{"compound": "uncovered (0001) face of ruthenium", "system": "surface Ru atom (bonded to 9 Ru, and to N and C of the adsorbate; 0.1 Å above the adsorbate-free surface's top heavy atom) beside intact adsorbed imidazole, coverage 0.99 per nm²", "method": "PBEsol ΔSCF on r²SCAN+rVV10 geometries", "remark": "its lab check passed, but had no case like this", "EB(Ru 3d5/2) (EF = 0, calibrated to one experimental line) [eV]": 279.83, "Ru 3d5/2 binding energy shift relative to the substrate peak [eV]": -0.17}